First-principles data

Q: What does transition-state theory on HSE06-D3(BJ)//r2SCAN+rVV10 with a CCSD(T) cluster correction give for the etch step (*O)3Si(SH) + HF(g) + H2O(g) → (*O)3SiF + H2O(g) + H2S(g) (HF replacing SH, with H2O as the proton's relay) on low-cristobalite SiO2(101) carrying 4.9 single silanol (≡Si–OH) sites per nm² (in-plane cell area of 1.63 nm²) (remark: r2SCAN+rVV10 missed its lab check on barriers)?
A: The log10 of the rate constant of crossing the barrier in s⁻¹ (from the adsorbed state, 25 °C) is -12.0, the log10 of the rate constant of crossing the barrier in s⁻¹ (from the adsorbed state, 250 °C) is -2.1 and the log10 of the rate constant of crossing the barrier in s⁻¹ (from the adsorbed state, 600 °C) is 3.2.

Task: estimate the LAK on r2SCAN geometries result for an O atom (bonded to 2 Ga and 1 Zn; 2.84 Å from the defect) at an O vacancy (charge 0; the missing O was bonded to 3 Ga; nearest metals Ga at 1.6 Å, Ga at 1.6 Å, Ga at 2.3 Å, Ga at 3.3 Å and Ga at 3.7 Å) in amorphous ternary oxide containing gallium and zinc in a mole ratio of 5 to 1 (remark: such values missed their lab check; a learned potential made the glass).
Answer: quadrupole coupling C_Q of ¹⁷O 5.33 MHz